DFT results

[r2SCAN+rVV10] monoclinic C5H6FN3O3 (#11): theoretical lowest direct bandgap = 3.66 eV
[HSE06] monoclinic Pb2(CN2)Br2 (#12): theoretical lowest direct bandgap = 3.16 eV, theoretical E_g^SOC = 2.78 eV, theoretical smallest same-k valence-to-conduction gap with SOC = 2.84 eV